crystal  system  theory  remark  core-level Ru 3d5/2 binding energy (from the Fermi level, calibrated to one measured line) [eV]  core-level Ru 3d5/2 binding-energy shift (relative to the substrate's own line) [eV]  initial-state part of the Ru 3d5/2 shift (relative to the substrate's own line) [eV]  final-state (screening) part of the Ru 3d5/2 shift (relative to the substrate's own line) [eV]
Ru(0001), with a quarter layer of O in hcp hollows (2×2)  surface Ru atom (bonded to H and 9 Ru, and to Si of the adsorbate; 1.2 Å below the adsorbate-free surface's top heavy atom) beside intact adsorbed SiH2(NEt2)2, coverage 0.57 per nm²  r²SCAN ΔSCF on r²SCAN+rVV10 geometries  its lab check passed, but had no case like this; partly dissociated, with a bond stretched by over 18%; at best metastable, as a reacted form is lower; a bond of the surface opens  279.80  -0.20  -0.34  0.14